DFT results

[DFT (r2SCAN)] tetragonal Hf2AgZn2 (space group P4/mbm), neutral vacant Hf site (Va_Hf), simulation box of 30 atoms: mean radial displacement of the defect's first coordination shell (positive outward) = -0.183 Å, maximum host-atom displacement Δr_max = 0.362 Å
[DFT-LDA] triclinic Ag4B4TeSSe6 (space group P1) (remark: doubtful: it includes the strain energy of another functional's geometry): excess enthalpy over a mechanical mixture of P1 Ag2B2SSe3 and P1 Ag2B2TeSe3 = -2.531 meV atom⁻¹
[DFT (r2SCAN)] monoclinic K2S2O5 (space group P21/m), (010) slab, d_slab = 6.1 Å: electron affinity χ = 1.97 eV
[hybrid DFT (HSE06)] monoclinic TiTaO4 (space group P2/c), (001) slab, d_slab = 10.0 Å (remark: doubtful: it includes the strain energy of another functional's geometry): E_surf = 1.37 J/m2
[hybrid DFT (HSE06)] orthorhombic ScGaAl2N4 (space group Cmmm): calculated maximum bandgap in the neighbourhood of the Fermi energy = 3.472 eV, calculated occupied-unoccupied gap = 3.472 eV
[SOGGA] trigonal Mg3RuZn8 (space group P3m1), Cu-for-Mg substitution (Cu_Mg) (next to 1 Mg, 3 Ru and 12 Zn), site fraction 1/9: energy of substitution = 0.98 eV
[DFT-LDA] orthorhombic AuAgCu2 (space group Pmmm), neutral vacant Cu site (Va_Cu), 32-atom supercell, elemental reference states (remark: doubtful: it includes the strain energy of another functional's geometry): energy of formation = 0.98 eV
[DFT (r2SCAN)] tetragonal AuAl8 (space group I4/mmm): DOS within ~0.2 eV of E_F = 0.306 states/eV per atom
[r2SCAN+SOC] tetragonal Sr5Si2As (space group I4/mcm), neutral vacant Sr site (Va_Sr) (8-fold site), simulation box of 32 atoms: DOS within ~0.4 eV of E_F = 0.399 states/eV per atom
[DFT (r2SCAN)] CuZrF6 (space group C2/m), (100) surface, 8.6 Å film: electron affinity χ = 7.66 eV
[DFT (PBEsol)] tetragonal CdZn2Se3 (space group I-4m2), neutral vacant Zn site (Va_Zn), simulation box of 30 atoms: calculated maximum bandgap in the neighbourhood of the Fermi energy = 0.975 eV, calculated occupied-unoccupied gap = 0.000 eV
[MS-B86bl] InTe-II: DOS within ~0.4 eV of E_F = 0.438 states/eV per atom
[DFT (PBEsol)] trigonal Pd6BC (space group P312): DOS within ~0.4 eV of E_F = 0.417 states/eV per atom, VRH shear modulus G = 58.75 GPa, E_Hill = 161.1 GPa, highest Γ-point phonon frequency of the simulation cell = 579.3 1/cm, excess enthalpy over a mechanical mixture of P6322 Pd3B and P6322 Pd3C = 0.200 meV atom⁻¹, ν (Hill average) = 0.371
[DFT (r2SCAN)] monoclinic SnSi6CGe6 (space group Cm), As-for-Ge substitution (As_Ge) (site 6 of 6), site fraction 1/18: DOS within ~0.4 eV of E_F = 0.058 states/eV per atom
[DFT (r2SCAN)] orthorhombic BeHgZnS3 (space group Imm2), (100) slab, d_slab = 7.4 Å: E_surf = 0.40 J/m2
[OFR2] HfZrZn4 (space group Immm), (100) surface, 8.5 Å film (remark: doubtful: it includes the strain energy of another functional's geometry): E_surf = 1.87 J/m2
[DFT (PBEsol)] trigonal Cs2LiCrBr6 (space group P-3m1), (10-10) slab, d_slab = 6.4 Å: maximum atom-resolved spin moment = 2.742 μB
[DFT (PBEsol)] α-Sn (space group Fd-3m), Pt substitutional (Pt_Sn), site fraction 1/32: DOS within ~0.4 eV of E_F = 0.259 states/eV per atom
[hybrid DFT (HSE06)] tetragonal Al2SiTe (space group I-42d), (110) slab, d_slab = 18.9 Å: E_vac − E_VBM = 5.33 eV
[v2-sregTM] tetragonal Cr3Mn4 (space group I4/mmm), (101) slab, d_slab = 8.2 Å: DOS within ~0.2 eV of E_F = 1.264 states/eV per atom
[PET-OMat-S (machine-learned potential)] tetragonal CoPtNi2 (space group I4/mmm): elastic stiffness constant C44 = 122.0 GPa, ν (Hill average) = 0.287, isotropic aggregate V_P = 4.820 km/s, transverse elastic wave velocity in the polycrystal = 2.634 km/s, Θ_D (elastic) = 380.5 K
[DFT-LDA] orthorhombic Hf2N2Se (space group Immm), (100) slab, d_slab = 7.1 Å (remark: doubtful: it includes the strain energy of another functional's geometry): E_surf = 1.69 J/m2
[HSEsol] tetragonal Ti2Rh (space group I4/mmm), (001) slab, d_slab = 14.5 Å (remark: doubtful: it includes the strain energy of another functional's geometry): E_surf = 3.25 J/m2
[r2SCAN+D3(BJ)-ATM+SOC] Mo4S5Se2Te (space group Pm), sheet, 2 layers: harmonic mean of the directional hole effective masses = 1.549 m_0